Simulation summary

Crystal	Space group	Case	Functional	Result	experiment
BaBS3	P1	-	r2SCAN+rVV10	B_0 31 GPa	-
O9 Ta2 V4	P3̄c1	-	r2SCAN+U	maximum atomic magnetic moment μ_max 2.04 Bohr magnetons; net magnetization 0.00 T; energetic preference for ferromagnetism over the lowest-lying alternative ordering -208 meV per magnetic atom	-
Hf2O(PO4)2	Cmce	-	HSE	calculated minimum direct band gap 6.89 eV; calculated fundamental gap including spin–orbit effects 6.71 eV	-
Mg1 Na2 S4 Si1	C2/c	-	r2SCAN+rVV10	total magnetic moment per atom 0.00 μB per atom	-
Ge2 Ir1	Cmce	-	r2SCAN+rVV10	G 68 GPa; modulus of elasticity 180 GPa	-
Cu2 P8 Zn1	P2₁/c	-	r²SCAN	B_0 81 GPa	-
Ba2 Fe1 S5 Sb1	Pnma	-	r2SCAN+rVV10	density ρ 4.27 g/cm^3; E_compound − E_competing phases -15 meV/atom; cohesive energy (E_coh) 4.49 eV/atom	-
V2O5	C2/m	no spin	r2SCAN+rVV10	heat of formation -2.49 eV/atom	V2O5 (Pmmn): formation enthalpy = -373 kcal/mol (298 K)
V3Zn2N	P4132	-	r²SCAN	density ρ 7.13 g/cm^3; E_compound − E_competing phases -40 meV/atom; cohesive energy (E_coh) 4.27 eV/atom; density of states at the Fermi level 0.27 per eV per atom	-
SrSnF4	P4/nmm	-	r²SCAN	cell volume per atom 15.9 Å³ per atom	-
indium monosulfide (InS)	P3̄m1	-	r2SCAN+rVV10	calculated Kane energy at the minimum direct band gap 2.47 eV	-
In11 S16	R3̄m	-	GGA-PBEsol	density ρ 4.70 g/cm^3; E_compound − E_competing phases 27 meV/atom; density of states at the Fermi level 0.12 per eV per atom	-